Calculated properties

CuPt-ordered Ga2AsSb [R3m], (11-20) surface plane, 6.4 Å thin film by GGA-PBE => surface energy σ 0.49 J m⁻²
CuPt-ordered GaAlAs2, (11-20) surface plane, 6.0 Å thin film by PET-MAD-S 1.6 (machine-learned potential) => surface energy σ 0.82 J m⁻²
rutile germanium dioxide, (100) surface plane, 11.1 Å thin film by PBE+D3(BJ) (remark: doubtful: it includes the strain energy of another functional's geometry) => surface energy σ 1.16 J m⁻²
α-quartz SiO2 [P3221], (0001) surface, 5.5 Å film by PBEsol+D3(BJ) (remark: doubtful: it includes the strain energy of another functional's geometry) => surface energy σ 2.39 J m⁻²; vs lab value: SiO2 (quartz, P3121): mean surface energy 0.78 J/m² (powder)
alpha-quartz-type carbon dioxide, (0001) surface plane, 6.1 Å thin film by GGA-PBE (remark: doubtful: it includes the strain energy of another functional's geometry) => surface energy σ -1.15 J m⁻²
Ag2PdSn [Pmmn], (100) surface plane, 9.4 Å thin film by PET-OMAD-S (machine-learned potential) => surface energy σ 0.90 J m⁻²
Zr2Al [I4/mcm], (101) surface, 4.2 Å film by EAM (force field) => surface energy σ 1.21 J m⁻²
Cd2ZnTe3 [Imm2], (010) surface, 20.2 Å film by PET-MAD-S 1.6+D3(BJ) (machine-learned potential) => surface energy σ 0.41 J m⁻²
Ge4Si3C [P3m1], (11-20) surface plane, 7.5 Å thin film by PET-OMat-S (machine-learned potential) => surface energy σ 0.59 J m⁻²
wurtzite cadmium selenide [P63mc], (11-20) surface plane, 4.3 Å thin film by PBE+D3(BJ) => surface energy σ 0.41 J m⁻²
dhcp Pd [P63/mmc], (0001) surface, 11.3 Å film by r2SCAN+rVV10 (remark: doubtful: it includes the strain energy of another functional's geometry) => surface energy σ 1.79 J m⁻²; vs lab value: Pd (fcc, Fm-3m): mean surface energy 2.1 J/m²
Ga3AlN3P [Cm], (010) surface, 5.0 Å film by PET-OMat-S (machine-learned potential) => surface energy σ 0.99 J m⁻²
HgGeSe2 [Pmn21], (100) surface, 7.8 Å film by GGA-PBEsol => surface energy σ 0.36 J m⁻²
rutile molybdenum dioxide [P42/mnm], (001) surface plane, 4.0 Å thin film by GGA-PBEsol => surface energy σ 1.69 J m⁻²
CoB [Pnma], (001) surface, 7.8 Å film by SevenNet-0 (machine-learned potential) => surface energy σ 2.60 J m⁻²
Cu2CdTiS4 [I-42m], (100) surface, 10.9 Å film by GGA-PBE (remark: doubtful: it includes the strain energy of another functional's geometry) => surface energy σ 0.77 J m⁻²
purple plague (AuAl2), (110) surface plane, 10.7 Å thin film by GGA-PBE => surface energy σ 1.13 J m⁻²
LiGaAsI [R3m], (11-20) surface plane, 6.2 Å thin film by r²SCAN (remark: doubtful: it includes the strain energy of another functional's geometry) => surface energy σ 0.44 J m⁻²
ZrCuSn2 [P4/nmm], (100) surface, 8.3 Å film by vdW-DF-C09 (remark: doubtful: it includes the strain energy of another functional's geometry) => surface energy σ 1.57 J m⁻²
In2B [Pnnm], (001) surface plane, 9.5 Å thin film by RPBE+D3 (remark: doubtful: it includes the strain energy of another functional's geometry) => surface energy σ 0.82 J m⁻²
Cu4Al3 [R-3m], (11-20) surface, 6.7 Å film by GGA-PBE (remark: doubtful: it includes the strain energy of another functional's geometry) => surface energy σ 1.37 J m⁻²
SnSi2CGe2 [Imm2], (100) surface plane, 5.8 Å thin film by PET-MAD-S 1.6 (machine-learned potential) => surface energy σ 1.22 J m⁻²
PtPdSi2 [P21/m], (001) surface plane, 12.1 Å thin film by GGA-PBE => surface energy σ 1.53 J m⁻²
fcc aluminum, (111) surface plane, 7.0 Å thin film by LDA (remark: doubtful: it includes the strain energy of another functional's geometry) => surface energy σ 0.94 J m⁻²; vs lab value: Al (Fm-3m): mean surface energy 1.1 J/m² (300 K, approximate)